## Ba2Mn2As2N [C2/m]
r2SCAN results
atomic volume: 20.8 Å³ per atom

## La2IrRh3Ga4 [P-4m2]
r2SCAN results
lattice constant a: 4.312 angstrom
c-axis length: 10.12 angstrom

## CaSnN2 [R-3m]
r2SCAN results
remark: doubtful: two programs disagree under PBEsol
c-axis length: 16.58 angstrom

## Pd2AuCu3(110) slab [P4/mmm, #123], slab thickness = 4.3 Å
PET-OMAD-S (machine-learned potential) results
γ_surf: 1.47 J/m^2

## CaRuO3 [Cmcm], In substituting for Ru, 1 in 6
r2SCAN results
DOS within ~0.4 eV of EF: 0.639 states/eV per atom

## CaGe2P2 [R-3m, #166], 2D slab, 1-layer-thick film
HSE06 results
calculated electronic band gap: 1.47 eV

## NiTi2O5 [Cmcm], P substituting for O (next to 1 Ni and 3 Ti), 1 in 30
B3PW91 results
calculated largest Eg near the Fermi energy: 2.293 eV
calculated occupied-unoccupied gap: 2.293 eV
net spin magnetisation per cell: 11 μ_B
maximum atom-resolved spin moment: 1.690 μ_B

## Fe3Pt2Ni [P4/mmm, #123]
PBEsol results
heat of formation: -0.12 eV/atom

## K2NaGaI4 [P2/m, #10]
LDA results
heat of formation: -1.40 eV/atom

## In4N3As [Pmm2]
r2SCAN results
lattice constant a: 3.693 angstrom
unit-cell edge length b: 7.534 angstrom
c-axis length: 5.223 angstrom

## Ti3VC2N2(010) slab [Cm, #8], slab thickness = 7.4 Å
r2SCAN results
DOS within ~0.2 eV of EF: 0.439 states/eV per atom

## CsTl2NbTe2Se2 [Fmm2, #42]
r2SCAN results
heat of formation: -0.80 eV/atom

## BaSrPdAg3Ga4 [I212121, #24]
PBEsol results
heat of formation: -0.40 eV/atom

## ScTi2Sb(110) slab [Cmcm, #63], slab thickness = 7.8 Å
SCAN+rVV10 results
remark: doubtful: it includes the strain energy of another functional's geometry
γ_surf: 2.08 J/m^2

## Sc2Se2Te [Immm, #71]
HSE06 results
calculated electronic band gap: 1.45 eV

## Mg5ZnGeO8 [Immm, #71]
PBEsol results
atomic volume: 9.9 Å³ per atom